DFT results

According to Boltzmann equation in r²SCAN, YGeAsO6 (space group P312) (temperature: 300) has an average lattice thermal conductivity at 300 K (r2SCAN) of 14.9 W/mK, a worst-direction phonon thermal conductivity kph at 300 K (Boltzmann transport, r2SCAN) of 11.53 W/mK, a r2SCAN Boltzmann-transport lattice thermal conductivity anisotropy (highest/lowest direction) at 300 K of 1.43, a mean ratio of phonon line width to phonon frequency at 300 K (DFT-BTE, r2SCAN) of 0.98 % and a fraction of the phonon thermal conductivity carried by interband tunneling at 300 K (r2SCAN BTE) of 1.80 %.
At the r²SCAN+rVV10 level, BaAc3Co3NiC8 (space group P4_1) shows a magnetization M of 0.00 μB/atom.
According to r²SCAN, harmonic, Hf2ReB2 (space group P4/mbm) has a softest optical mode frequency at the Γ point (r2SCAN, negative for an unstable mode) of 118 1/cm, a highest q = 0 phonon frequency from the analytic part of the r2SCAN dynamical matrix of 630 1/cm, a r2SCAN frequency of the softest cell-doubling mode (imaginary shown as negative) of 88 1/cm, a phonon ω_min (r2SCAN, negative if imaginary, else 0) of 0 1/cm, an upper limit of the r2SCAN phonon spectrum of 630 1/cm and a phonon DOS centroid (r2SCAN) of 309 1/cm.
At the r²SCAN level, LiSc2O3 (space group P-3m1) shows a magnetization M of 0.00 μB/atom.
At the PBEsol level, Tb2Al (space group P6_3/mmc) shows a V/N of 25.5 Å³/atom.
At the HSE06, on the structure from r²SCAN, of the electrons alone, at long wavelengths level, GdAuO3 (space group Pbcm) shows a HSE06 birefringence of 0.410 and a refractive index n (HSE06) of 2.219.
According to at 0 K, r²SCAN+rVV10, K2PrSbS4 (space group P2_1) has a largest linear electro-optic coefficient at constant strain of 45.22 pm/V, a largest n³r at constant strain of 741.8 pm/V and a maximum clamped electro-optic figure of merit n³r/ε (ε along the field) of 25.48 pm/V.
At the derived from Eliashberg theory (on r²SCAN's linear response, with PBEsol's spin-orbit correction) level, HfTi4N5 (space group I4/mmm) (spin-orbit: if heavy) shows a Jd (clean limit) of 210 MA/cm².
At the r²SCAN level, a (310)-oriented surface of ordered Mg2Ge0.5Si0.5 (space group Cmmm) (remark: perhaps lowered by a distortion) shows a γ_surf of 0.58 J/m².
At the HSE06 level, CaLaCrO4F3 (space group Cc) shows an absolute Raman efficiency of the dominant line above 50 cm⁻¹ at the HSE06 level of 45.9 10⁻⁹ per cm and steradian, a HSE06 Raman efficiency summed over all non-longitudinal modes above 50 cm⁻¹ of 515.3 10⁻⁹ per cm and steradian, a fraction of the total integrated Raman intensity in the strongest peak (HSE06) of 9 % and a HSE06 maximum zone-center phonon frequency without the non-analytical term correction of 996 1/cm.
At the r²SCAN+U level, Na2LiMnF5 (space group Ima2) shows a frequency of the lowest-lying optical mode of 68 1/cm.
According to HSE06, LiCdInP2 (space group P-4m2) has a density of states effective mass of holes calculated with the HSE06 hybrid functional of 0.58 m₀, an electron density-of-states effective mass (HSE06) of 0.10 m₀, a hole Fermi surface complexity factor (HSE06) of 1.7, a minimum effective mass of holes over all directions at the HSE06 level of 0.37 m₀, a largest principal hole effective mass (HSE06) of 0.48 m₀ and a HSE06 minimum direct VB1–VB2 splitting near the VBM of 0.04 eV.